Simulation summary

[HSE06 (relaxed in HSE06) + transition-state theory with r2SCAN prefactors] H_i in low-density a-InGaZnO4 (ρ = 4.75 g/cm³), 168-atom cell, configuration 2 (remark: a learned potential made the glass; the activation energy is too high, to judge by measurements): log10 defect diffusivity (cm²/s), 100 °C, EF at conduction band minimum, trapping at q = -1 = -23.7, log10 defect diffusivity (cm²/s), 200 °C, EF at conduction band minimum, trapping at q = -1 = -19.0, log10 defect diffusivity (cm²/s), 300 °C, EF at conduction band minimum, trapping at q = -1 = -15.9, log10 defect diffusivity (cm²/s), 400 °C, EF at conduction band minimum, trapping at q = -1 = -13.7
[r2SCAN + transition-state theory] an O vacancy in amorphous In-Ga-Zn oxide (In:Ga:Zn = 2:1:2), 161-atom sample no. 2 (remark: a learned potential made the glass; not checked against measurements): log D (base 10, D in cm²/s) for the +2 charge state at 100 °C = -19.1, log D (base 10, D in cm²/s) for the +2 charge state at 200 °C = -15.3, log D (base 10, D in cm²/s) for the +2 charge state at 300 °C = -12.9, log D (base 10, D in cm²/s) for the +2 charge state at 400 °C = -11.2
[HSE06 + transition-state theory with r2SCAN prefactors] a-In-Ga-Zn-O (In:Ga:Zn = 2:1:3) containing an H_i defect, 162-atom cell, configuration 6 (remark: a learned potential made the glass; the activation energy is too high, to judge by measurements): log D (base 10, D in cm²/s) for the +1 charge state at 100 °C = -20.2, log D (base 10, D in cm²/s) for the +1 charge state at 200 °C = -16.1, log D (base 10, D in cm²/s) for the +1 charge state at 300 °C = -13.5, log D (base 10, D in cm²/s) for the +1 charge state at 400 °C = -11.7
[r2SCAN + transition-state theory] an O vacancy in amorphous In-Ga oxide (In:Ga = 3:1), mean over samples (remark: a learned potential made the glass; not checked against measurements): log D (base 10, D in cm²/s) for the +2 charge state at 100 °C = -20.1, log D (base 10, D in cm²/s) for the +2 charge state at 200 °C = -16.1, log D (base 10, D in cm²/s) for the +2 charge state at 300 °C = -13.5, log D (base 10, D in cm²/s) for the +2 charge state at 400 °C = -11.7
[DD-PBE0 + transition-state theory with r2SCAN prefactors] a-In-Ga-Zn-O (In:Ga:Zn = 1:4:1) containing an H_i defect, 174-atom cell, configuration 1 (remark: a learned potential made the glass; the activation energy is too high, to judge by measurements): log10 defect diffusivity (cm²/s), 100 °C, EF at conduction band minimum, trapping at q = -1 = -24.5, log10 defect diffusivity (cm²/s), 200 °C, EF at conduction band minimum, trapping at q = -1 = -19.4, log10 defect diffusivity (cm²/s), 300 °C, EF at conduction band minimum, trapping at q = -1 = -16.0, log10 defect diffusivity (cm²/s), 400 °C, EF at conduction band minimum, trapping at q = -1 = -13.7
[r2SCAN + transition-state theory] V_O in amorphous In-Zn-O (In:Zn = 1:3 at. ratio), 153-atom cell, configuration 2 (remark: a learned potential made the glass; not checked against measurements): log D (base 10, D in cm²/s) for the +2 charge state at 100 °C = -18.9, log D (base 10, D in cm²/s) for the +2 charge state at 200 °C = -14.9, log D (base 10, D in cm²/s) for the +2 charge state at 300 °C = -12.3, log D (base 10, D in cm²/s) for the +2 charge state at 400 °C = -10.5
[DD-PBE0 + transition-state theory with r2SCAN prefactors] a-Ga-Zn-O (Ga:Zn = 2:1) containing an H_i defect, sample-averaged value (remark: a learned potential made the glass; the activation energy is too high, to judge by measurements): log D (base 10, D in cm²/s) for the +1 charge state at 100 °C = -18.3, log D (base 10, D in cm²/s) for the +1 charge state at 200 °C = -14.8, log D (base 10, D in cm²/s) for the +1 charge state at 300 °C = -12.4, log D (base 10, D in cm²/s) for the +1 charge state at 400 °C = -10.8
[HSE06 + transition-state theory with r2SCAN prefactors] an O vacancy in amorphous In-Zn oxide (In:Zn = 5:1), mean over samples (remark: a learned potential made the glass; not checked against measurements): log10 defect diffusivity (cm²/s), 100 °C, EF at conduction band minimum, trapping at q = 0 = -17.1, log10 defect diffusivity (cm²/s), 200 °C, EF at conduction band minimum, trapping at q = 0 = -13.8, log10 defect diffusivity (cm²/s), 300 °C, EF at conduction band minimum, trapping at q = 0 = -11.6, log10 defect diffusivity (cm²/s), 400 °C, EF at conduction band minimum, trapping at q = 0 = -10.2